When a (100)-oriented surface of La$_2$Cu$_2$Cd intermetallic in Cmmm, No. 65 (6.5 Å film) is calculated with DFT (PBE), the E$_{surf}$ is 0.97 J m-2. We ran DFT (PBEsol) on C replacing N (site 3 of 4) in gallium aluminum nitride Ga$_3$AlN$_4$ in P3m1, No. 156 (1 in 16) and found that its unit cell dimension a is 3.164 Å, its c-axis length is 10.35 Å, its ⟨d⟩ from the doped site to its 4 NNs is 1.957 Å and its relative change in mean atomic volume is 0.670 %.